Task: estimate the HSE06 ΔSCF on r2SCAN geometries result for Mg on B's site next to S on N's site in BN in F-43m (charge 0, atom: S with 3 B at 1.78 Å and 1 Mg at 2.16 Å, part of the defect) (remark: such values missed their lab check, which had only other elements).
Answer: S 2p core-level binding energy shift relative to substitutional S on the N site in charge state +1 -1.81 eV

Task: estimate the HSE06 ΔSCF on r2SCAN geometries result for a Nb dopant on a Mo site (Nb(Mo)) in 2H-MoS₂ in P6₃/mmc, #194 (2H polytype, at the measured lattice, charge -1, atom: S with 2 Mo at 2.41 Å and 1 Nb at 2.44 Å, 2.4 Å from the defect) (remark: such values missed their lab check, which had only other elements).
Answer: ΔBE(S 2p) vs. defect-free bulk -0.69 eV

Task: estimate the HSE06 ΔSCF on r2SCAN geometries result for the S-Sc pair (S(N)–Sc(Ga)) in alpha-GaN (charge +1, atom: S with 3 Ga at 2.25 to 2.26 Å and 1 Sc at 2.48 Å, part of the defect) (remark: such values missed their lab check, which had only other elements).
Answer: S 2p core-level binding energy shift relative to substitutional S on the N site in charge state +1 -0.24 eV